First-principles data

According to r2SCAN, W<sub>3</sub>Al<sub>2</sub>Si<sub>4</sub> (space group C2) has a spin polarisation of the current, negative for the minority spin of 0.00 %, a lowest plasma frequency of any direction of 2.08 eV, a highest plasma frequency of any direction of 3.68 eV, a resistivity times mean free path of 24.2 10⁻¹⁶ Ω m², a resistivity times mean free path, along the best axis of 16.3 10⁻¹⁶ Ω m² and a resistivity times mean free path, along the worst axis of 33.2 10⁻¹⁶ Ω m². According to r2SCAN, D019 GdAl<sub>3</sub> has a spin polarisation of the current, negative for the minority spin of 0.00 %, a lowest plasma frequency of any direction of 2.78 eV, a highest plasma frequency of any direction of 5.01 eV, a resistivity times mean free path of 22.3 10⁻¹⁶ Ω m², a resistivity times mean free path, along the best axis of 12.4 10⁻¹⁶ Ω m² and a resistivity times mean free path, along the worst axis of 37.0 10⁻¹⁶ Ω m².